DFT results

Q: What does r2SCAN+rVV10 give for wurtzite AlN doped with 16.7% In on the cation sites (stress-free, one quasi-random Al40In8N48 cell)?
A: The effective coordination number of Al is 4.0, the d$_{mean}$(Al), bond length is 1.900 Å, the effective coordination number of In is 4.0, the d$_{mean}$(In), bond length is 2.115 Å, the effective coordination number of N is 3.8 and the d$_{mean}$(N), bond length is 1.918 Å.

Q: What does ωB97M-V//r2SCAN+rVV10 give for the etch step *Ti + *OH + HF(g) → *Ti-F + H2O(g) (HF turning OH into H2O; once the site has reacted with 1 HF) on pristine anatase TiO$_2$(001) (1.28 nm² cell) (remark: not checked against measurements)?
A: The energy of the separated products relative to the separated reactants is 0.31 eV and the reaction energy from the separated reactants to the separated products, at the best site found is -0.23 eV.

Task: estimate the PBE0-D3(BJ)//ωB97X-D3(BJ) result for the gas-phase dissociative ionization e⁻ + ZrCl(OMe)3 → Zr(OMe)3⁺ + Cl + 2 e⁻ (remark: not checked against measurements).
Answer: thermodynamic threshold (T = 0 K) 11.00 eV

Q: What does CCSD(T)//ωB97X-D3(BJ) give for the gas-phase ion-pair formation e⁻ + NMe2Pr → nPr⁺ (rearranged) + NMe2⁻ + e⁻ (parent molecule: N,N-dimethylpropylamine) (remark: not checked against measurements)?
A: The thermodynamic threshold (T = 0 K) is 10.10 eV.

Task: estimate the DFT (PBEsol) result for the [001] step on the (110) surface of NiAl (space group Pm$\bar{3}$m) (unreconstructed, one layer high, from the vicinal (210) surface with terraces 6.1 Å wide, second lowest-energy edge termination in PBEsol at midway chemical potentials, whose least coordinated atom is Ni with 8 neighbours, with 0.5 fewer Al atoms per period than the crystal and its terraces would have, for the Ni atom with 8 neighbours within 2.98 Å).
Answer: displacement u$_⊥$ from the bulk lattice site (normal to the vicinal plane, positive outwards) -0.16 Å, mean bond-length relaxation (d − d$_{bulk}$)/d$_{bulk}$ -2.4 % and centre of gravity of the occupied d states referenced to the Fermi energy -1.55 eV

Task: estimate the ωB97M-V/SMD//B3LYP-D4 result for the second transition state in the aqueous cleavage of the Si-C bond of Si(OSiH3)3-CH3 (a cluster model of a low-k organosilicate) by OH⁻ with N(CH3)4⁺ (3 further explicit waters, etchant at 1 mol/L, its parts already together, associative path; at this point: Si-C breaks and H transfer).
Answer: Wiberg bond index (WBI) for the Si-C bond to the departing group 0.22, IAO partial charge of the central Si 1.85 e and leaving-carbon IAO charge -1.02 e

Q: What does DFT (PBEsol) give for the B20 CoSi(001) / 28.6 O atoms per nm² / B20 CoSi(001) junction (listed from the bottom up, close-packed rows parallel) (remark: the same calculation in r2SCAN missed its lab check; an idealized interface; the parted faces rebuild; a lower structure may exist)?
A: The work of separation at the weakest cut is 0.84 J m⁻².

Task: estimate the RPBE on rescaled r2SCAN geometries result for a free-standing 1.13 nm thick (112) film of NbAs (space group I41md) (10 atomic layers, unlike faces with the top one Nb-terminated) (remark: this method missed its lab check on elements' work functions).
Answer: WF (avg. of top and bottom faces) 3.98 eV